DFT results

compound; symmetry; system; experiment; functional; remark; result
HfZr2GeO8; P-4m2, no. 115; at p = 10 GPa; -; PBE; -; change in volume -5.475 %
InGa3Al2N6; Cm; +1.12% shear strain between [100] and [010]; -; PBE; -; theoretical smallest direct gap 1.611 eV
BaFe2HfO6; P4/mmm, no. 123; -; -; PET-OMat-S (machine-learned potential); -; volume 12.0 Å³/atom
titania (TiO2); P42/nmc, no. 137; -; -; SevenNet-0 (machine-learned potential); doubtful: the cell is unstable against strain in DFT; "elastic constant C11 223.9 GPa; elastic constant C12 299.2 GPa; elastic constant C13 48.68 GPa; elastic constant C33 84.35 GPa; elastic constant C44 -55.02 GPa"
cubic Rb3Bi; Fm-3m; +1.6% uniaxial strain along [110]; -; PBEsol; -; "energy relative to the unstrained cell 0.408 meV/atom; uniaxial stress, positive in tension 0.197 GPa"
In3AlN4; C2/m, no. 12; ε_[010] = -1%, uniaxial; -; PET-MAD-S 1.6+D3(BJ) (machine-learned potential); -; "energy relative to the unstrained cell 1.076 meV/atom; uniaxial stress, positive in tension -3.158 GPa"
Ba2HfTaO6; P4/mmm; -3.6% uniaxial strain along [001]; -; PET-MAD-S 1.6 (machine-learned potential); -; volume 13.8 Å³/atom
Sc2AlN3; P-3m1, no. 164; -; -; PW91; -; theoretical smallest direct gap 1.849 eV
Ti3Co3Ge2Si; P-6, no. 174; -; -; PBEsol; -; volume 13.1 Å³/atom
GeHfO3; Amm2, no. 38; -; -; PBE; without LO-TO splitting; highest zone-center phonon frequency 607 cm-1
Ga4SnO8; C2/m; -; -; PBE; -; mean electron effective mass 0.24 m_e
FeCoNi2B4; Pmm2, no. 25; under +3% shear between [100] and [010]; -; PBE; -; net magnetic moment 0.16 μB/atom
ZrHf2TiS8; C222; +2% uniaxial strain along [001]; -; PBE; -; theoretical smallest direct gap 0.180 eV
TiNbCl6; Fm-3m, no. 225; -; -; SCAN; -; theoretical band gap 0.00 eV
Cs6CuAgO2; P-6m2; -0.5% biaxial strain in the (0001) plane; -; r²SCAN; -; volume 39.8 Å³/atom
Ga2Al5P2As5; R3m; -; -; PBE; -; formation energy -0.48 eV/atom
SnHgSe2; Cm; +1% biaxial strain in the (001) plane, other dimensions held; -; PBE+D3(BJ); -; "energy relative to the unstrained cell 1.733 meV/atom; mean in-plane stress, positive in tension 1.054 GPa"
B2NP; P-6m2, no. 187; -; -; rVV10; -; formation energy 0.09 eV/atom
ZrNF; P-43m; -; -; PBE; doubtful: it includes the strain energy of another functional's geometry; formation energy -2.42 eV/atom
Hf3N2O3; Cmcm, no. 63; at p = 8 GPa; -; PBE0@PBE; -; theoretical smallest direct gap 5.600 eV
titanium nickel tin (TiNiSn); Amm2, no. 38; -; TiNiSn (AgAsMg type, F-43m): density 7.14 g/cm³ (powder, X-ray density); LDA; -; "density 7.910 g/cm³; mean distance to the nearest neighbour 2.485 Å; lattice constant a 8.179 Å; lattice constant b 5.489 Å; lattice constant c 8.428 Å; mean distance from the Sn site to its 12 nearest neighbours 2.868 Å"
Ba2Hf2N3F3; P4mm, no. 99; -; -; PET-MAD-S 1.6 (machine-learned potential); doubtful: it relaxed to a cell whose proportions differ from the given one's by over 8%; "shear modulus (Hill average) 51.97 GPa; Young's modulus (Hill average) 128.2 GPa; Poisson's ratio (Hill average) 0.233; longitudinal speed of sound in a polycrystal 4.475 km/s; transverse speed of sound in a polycrystal 2.640 km/s; elastic Debye temperature 343.7 K"
calcium fluoride (CaF2); Fm-3m, no. 225; under biaxial strain of +1.2% in the (001) plane; unstrained CaF2 (Fm-3m): band gap 12.0 eV (approximate value); GW (G₀W₀@PBE); -; theoretical band gap 10.44 eV
SrAl2HfO6; Imm2, no. 44; -; -; HSE06@PBE; -; theoretical smallest direct gap 5.904 eV